Crystal; Space group; System; Method; Remark; Result
zincblende GaP; -; Sn at the P position, spin magnetic moments of 1 and 0 μB in charge states 0 and -1, respectively; HSE06; such barriers missed their lab check, and real ones can be far lower; "Marcus capture barrier (electron capture at charge 0) 2.29 eV; Marcus capture barrier (hole capture at charge -1) 0.11 eV"
cubic rocksalt (B1) AlN with beryllium and germanium substituting 4.17% and 4.17% of the cations, respectively; -; fully relaxed Al44Be2Ge2N48 supercell, one special quasi-random structure; HSE06 on r2SCAN+rVV10 geometries; the same calculation in r2SCAN+rVV10 missed its lab check; energy relative to the wurtzite phase 351.0 meV per formula unit
amorphous 2:1:3 indium-gallium-zinc oxide; -; "O atom (bonded to 1 In and 3 Zn; 2.87 Å from the defect) at an O vacancy holding two H (charge 0; as two H on metals; the missing O was bonded to 4 In; nearest metals In at 2.2 Å, In at 2.3 Å, In at 2.4 Å, In at 2.8 Å and Zn at 3.0 Å)"; HSE06 on r2SCAN geometries; "such values missed their lab check; a learned potential made the glass"; quadrupole coupling C_Q of ¹⁷O -2.75 MHz
3C-SiC; -; Pt at the Si position, spin magnetic moments of 2 and 3 μB in charge states 0 and -1, respectively; r²SCAN; "the spin is unsure; such values missed their lab check"; "relaxation energy (charge 0, from the geometry of charge -1) 0.25 eV; Huang Rhys factor (charge 0, from the geometry of charge -1) 3.8; effective phonon energy (charge 0, along the 0/-1 configuration coordinate) 54 meV; relaxation energy (charge -1, from the geometry of charge 0) 0.27 eV; Huang Rhys factor (charge -1, from the geometry of charge 0) 3.9; effective phonon energy (charge -1, along the 0/-1 configuration coordinate) 57 meV"
a bilayer of WSiGeN4 (N-Si-N-W-N-Ge-N from the bottom) on WSi2N4 with its upper layer shifted 5/6 of the cell's long diagonal from AbBcBbA AcCbCcA stacking; -; sites lettered from the bottom, anions in capitals, strained to a common lattice, AbBcBbA BaAcAaB is at 1/3; r2SCAN+rVV10; not checked against measurements; "energy relative to AbBcBbA BaAcAaB stacking 65.73 meV per unit cell; interlayer spacing between the facing atomic planes 3.296 Å; electrostatic potential step (vacuum above minus below) -552.8 mV"
Hf0.75Zr0.25O2:Si (Pca2₁, Si on 3.12% of cation sites); -; zero pressure, single Hf23Zr8SiO64 SQS realization, uniform (no nucleation or domain walls) switching through the tetragonal phase; r²SCAN; "not checked against measurements; the tetragonal structure is distorted"; "switching barrier 27.9 meV per formula unit; energy of the reversed state relative to the start, with the dopants left in place -2.2 meV per formula unit; spontaneous polarization (half the charge switched along c) 45.9 μC/cm²"
beta-Si3N4; -; complex formed by Al at the Si position and Mg at the Si position, charge 0, spin 1/2, about C1 symmetry, nucleus: N with 2 Si at 1.63 to 1.66 Å and 1 Mg at 1.92 Å, 3.07 Å from the atom with the most spin; r2SCAN on HSE06 geometries; in a test radical the isotropic part was over 25% off the all-electron value; "isotropic ¹⁴N hyperfine coupling a 3.83 MHz; axial ¹⁴N hyperfine coupling b (A∥ = a + 2b) 2.28 MHz"
gaseous Rh(OH)3; -; -; r2SCAN-D4//ωB97X-D3(BJ); -; energy of the triplet relative to the singlet 35.2 kJ/mol
single interstitial Mo atom in a-Al2SiO5; -; q = +1, midgap Fermi level, mean over the most stable site in each supercell; PBEsol on r2SCAN geometries; "not checked against measurements; a learned potential made the glass"; "solution energy (against bulk Mo) 4.01 eV; solution energy (against a free Mo atom) -3.10 eV"
H/Rh(111) with 24.1 H atoms nm⁻² adsorbed on the originally clean surface; -; simulation cell with a 0.75 nm² cross-section parallel to the surface; r2SCAN+rVV10; "a rebuilt layer, which a real surface needn't reach; r2SCAN+rVV10's magnetism here may be an artefact"; number of broken back bonds in the cell 6
elementary step H2* → 2H* on Mo(321) with a Br precoverage of 7.2 × 10¹⁴ atoms/cm²; -; 1.11 nm² of surface per periodic cell; rev-vdW-DF2; not checked against measurements; reaction energy (each species adsorbed separately) -1.26 eV
clean RuO2(110); -; ordered monolayer of the alcohol C8H18O (R-OH → RO* + H*, R = octyl, H* on a surface anion), packing density 2.55 molecules/nm², 1 per supercell; optB88-vdW on rev-vdW-DF2 geometries; "not checked against measurements; r2SCAN+rVV10's magnetism here may be an artefact; noisy by about 0.05 eV"; work function of the uncoated surface 5.75 eV
wurtzite Al0.67Sc0.33N with Zn on 2.08% of the cation sites and Hf on 2.08% of the cation sites; -; stress-free, one quasi-random Al30Sc16HfZnN48 cell, lowest unconstrained path found for polarization reversal in 48 formula units; HSE06 on r2SCAN+rVV10 geometries; -; calculated band gap (at the transition state) 2.84 eV
Si DB with three C nearest neighbours near the interface of SiO2/4H-SiC, polar faces; -; 0.8 Å into the 4H-SiC from interface 1, the Si face, (0001), of 4H-SiC against SiO2, total charge 0, reaction: Si-H + H′2 → Si-H′ + HH′; HSE06; "one path at one site in one model; an end point may not be fully relaxed; the products have a lower arrangement; this method missed its lab check"; reverse barrier 2.70 eV
Al; #225; pair of substitutional ruthenium (replacing aluminum) and interstitial oxygen atoms, 108 atoms in the defect-free supercell; RPBE on rescaled r2SCAN geometries; "not checked against measurements; may not be converged with the k-mesh; only an order of magnitude, with no vibrational entropy"; "log10 of the equilibrium pairing constant (the pairs' concentration over the product of the lone atoms', all per host atom, in dilute solution at 100 °C) 1.5; log10 of the equilibrium pairing constant (the pairs' concentration over the product of the lone atoms', all per host atom, in dilute solution at 400 °C) 1.3"
Mo3Si; #223; V_Si–He complex; r2SCAN+rVV10 on rescaled r2SCAN geometries; not checked against measurements; "log10 of the vacancies per host atom needed to trap half of the He (100 °C) -45.3; log10 of the vacancies per host atom needed to trap half of the He (400 °C) -25.6; log10 of the vacancies per host atom needed to trap half of the He (800 °C) -16.4"
O vacancy with added NH near the interface of amorphous HfO2 on amorphous InGa3Zn2O8; -; at a depth of 0.7 Å in amorphous InGa3Zn2O8 from interface 1; HISS; "one site in one model; the passivant doesn't stay bonded at the defect; the defect moves or rebonds away from this site; includes a wider rearrangement of the stack; the same calculation in HSE06 missed its lab check"; transition level above valence band of amorphous InGa3Zn2O8 (+6/+5) 2.59 eV
α-quartz SiO2; #154; Hg at the Si position, charge -1, spin 1/2, about C2 symmetry, nucleus: O with 2 Si at 1.60 to 1.63 Å, 4.66 Å from the atom with the most spin, mean of 2 alike; HSE06; -; "isotropic ¹⁷O hyperfine coupling a -7.13 MHz; axial ¹⁷O hyperfine coupling b (A∥ = a + 2b) -1.93 MHz; quadrupole coupling eQVzz/h of ¹⁷O -5.29 MHz; field-gradient asymmetry η 0.21; net spin on the atom (in its Voronoi cell) 0.011 electrons; net s spin on the atom (in its PAW sphere) 0.001 electrons"
monoclinic HfO2; P21/c; Y on Hf's site next to a vacancy of O, on the O site with 3 Hf neighbours at a mean 2.08 Å, net spin 1 μB at charge 0 and 0 μB at charge -1; r²SCAN; "the host also self-traps holes; such barriers missed their lab check, and real ones can be far lower"; classical capture barrier from the configuration-coordinate curves (hole capture at charge -1) 2.45 eV
hexagonal GaN; -; complex formed by P at the N position and interstitial N, charge +1, C1 symmetry, local vibrational mode: the highest of 6 found about its light atoms; r²SCAN; -; "harmonic wavenumber 793 cm-1; harmonic wavenumber (¹⁵N in place of ¹⁴N at an N 1.74 Å from the defect's P) 783 cm-1"
amorphous oxide of In and Zn in the atomic ratio 1:5; -; "Zn atom (bonded to 4 O; 2.79 Å from the defect) at interstitial H (charge -1; as H on metal; nearest metals In at 1.8 Å, Zn at 1.8 Å, Zn at 2.8 Å, Zn at 2.9 Å and Zn at 3.0 Å)"; r²SCAN; "not checked against measurements; a learned potential made the glass; usually not the lowest form at this charge; without the cell's charged background, about 0.2 eV higher per unit of positive charge; with the core hole its sign may differ"; "initial-state Zn 1s binding-energy shift (relative to its element's mean in the defect-free film) -0.17 eV; initial-state Zn 1s binding-energy shift (relative to the same atom without the defect) -0.01 eV"
the reaction NH2* → NH* + H* on Al/Ru-terminated RuAl(110); -; -; optB88-vdW//rev-vdW-DF2; not checked against measurements; reaction energy (each species adsorbed separately) -0.57 eV
zincblende GaAs; #216; complex formed by B at the Ga position and an As vacancy, charge +3, C3v symmetry, local vibrational mode: the highest of 2, 2-fold degenerate; PBEsol at r2SCAN's lattice; -; harmonic wavenumber (64-site cell, one k-point) 612 cm-1
zincblende CdTe; -; Re at the Cd position, charge +1, atom: Te with 1 Re at 2.60 Å and 3 Cd at 2.93 Å, 2.6 Å from the defect; r2SCAN ΔSCF; such values missed their lab check, which had only other elements; "core-level Te 3d binding-energy shift (relative to the perfect crystal) 0.58 eV; initial-state part of the Te 3d shift (relative to the perfect crystal) 0.68 eV; final-state (screening) part of the Te 3d shift (relative to the perfect crystal) -0.10 eV"
amorphous oxide of Ga and Zn in the atomic ratio 2:1; -; "Zn atom (bonded to 3 O and 1 H; to 4 O without the defect; 1.90 Å from the defect) at an O vacancy with one H 4.1 Å away (charge -1; as H on metal; the missing O was bonded to 2 Ga and 1 Zn; the metals nearest to the vacant site are Zn at 1.3 Å, Ga at 1.4 Å, Ga at 2.5 Å, Ga at 3.3 Å and Ga at 3.7 Å)"; LAK on r2SCAN geometries; "such values missed their lab check; a learned potential made the glass; metals trap two of the electrons; includes a lasting rearrangement of the glass"; quadrupole coupling C_Q of ⁶⁷Zn 37.7 MHz
indium- and gadolinium-codoped wurtzite AlN, with 8.33% and 8.33% of cation sites occupied, respectively; -; fully relaxed Al40In4Gd4N48 supercell, one special quasi-random structure; GGA-PBEsol; -; longitudinal sound speed along c at open circuit 8.73 km/s
TiTaN2; #141; Be at the Ti position, ordered alloy; optB86b-vdW on r2SCAN geometries; not checked against measurements; solution energy (against bulk Be and bulk Ti) 2.18 eV
reaction [Co(H2O)6]²⁺ + C6H8N3O2⁻ ⇌ [Co(C6H8N3O2)(H2O)3]⁺ + 3 H2O in aqueous solution; -; ligand, in any protonation state: L-histidinate; PBE0-D3(BJ)/SMD//B3LYP-D4 with 12 explicit outer waters; "the same calculation in ωB97M-V/SMD missed its lab check; the method's mean absolute error on like measurements is 3.3 log units"; log10 of the binding constant at 25 °C 13.4
amorphous Ga-Zn oxide (Ga:Zn = 5:1); -; "Zn atom (neighbours O at 1.98, 1.99, 1.99 and 2.03 Å; nearest metal Ga at 3.06 Å), defect-free, quenched sample 3"; LAK ΔSCF on r2SCAN geometries; "not checked against measurements; a learned potential made the glass"; core-level Zn 2p binding-energy shift (relative to its element's mean in the defect-free film) -0.06 eV
bare TiO2 anatase (101) surface; -; C atom (bonded to 3 H and C) of intact adsorbed EtOH, 0.86 nm⁻² coverage; r2SCAN ΔSCF on r2SCAN+rVV10 geometries; not checked against measurements; "core-level C 1s binding-energy shift (relative to C bonded to 3 H and C in gaseous EtOH) -0.32 eV; initial-state part of the C 1s shift (relative to C bonded to 3 H and C in gaseous EtOH) 0.85 eV; final-state (screening) part of the C 1s shift (relative to C bonded to 3 H and C in gaseous EtOH) -1.17 eV"
Gd-doped polar orthorhombic HfO2 (Pca2₁) with Gd on 6.25% of cation sites and charge-compensating vacancies on 1.56% of O sites; -; (001)-oriented film at +1% epitaxial strain, biaxial, one Hf30Gd2O63 special quasirandom structure, uniform switching in which polar layers become spacers and vice versa; r2SCAN+rVV10; 4f levels left out; "volume per cation site (at the transition state) 34.37 Å³; calculated band gap (at the transition state) 3.82 eV"
diffusion of the Si self-interstitial along the coincidence interface of C54 TiSi2(001) with N-terminated TiN(111); -; matched at 7:19 surface cells, rotated by 4.2°, TiN strained by -3.1% and -3.6%, with a the shortest axis and c the longest; r²SCAN; "this method missed its lab check; an idealized interface"; "migration barrier (along [110]) 1.18 eV; migration barrier (in the plane, perpendicular to [110]) 1.18 eV; migration barrier in the easiest direction minus the bulk's 1.12 eV; migration barrier in the easiest direction minus the bulk's, plus the segregation energy -0.90 eV"